Calculated properties

We ran DFT (PBE) on trigonal Ta2TiC3 (space group P-3m1, no. 164) (under biaxial strain of -2.25% in the (11-20) plane, other dimensions fixed) and found that its average nearest-neighbor distance ⟨d_NN⟩ is 2.160 Å, its smallest first-neighbour distance of carbon is 2.142 Å and its longest C–neighbour distance in the first coordination sphere is 2.214 Å. When tetragonal YNi2Si2 (space group I4/mmm, no. 139) (uniaxial ε_[001] = +2%, ε_⊥ = 0) is calculated with DFT (PBEsol), the average nearest-neighbor distance ⟨d_NN⟩ is 2.440 Å, the smallest first-neighbour distance of yttrium is 3.034 Å and the longest Y–neighbour distance in the first coordination sphere is 3.107 Å. We ran DFT (PBE) on a sheet of Bi2ScSbTe6 and found that its average nearest-neighbor distance ⟨d_NN⟩ is 2.977 Å, its thickness between the outermost atoms is 7.441 Å, its a-axis length is 4.314 Å, its b is 7.551 Å and its average distance from the Sc site to its 6 nearest neighbors is 2.985 Å. We ran DFT (PBEsol) on GaAlSb2 (space group R3m) (+2.4% biaxial strain in the (0001) plane, other dimensions held) and found that its average nearest-neighbor distance ⟨d_NN⟩ is 2.685 Å, its smallest first-neighbour distance of aluminum is 2.694 Å and its longest Al–neighbour distance in the first coordination sphere is 2.709 Å.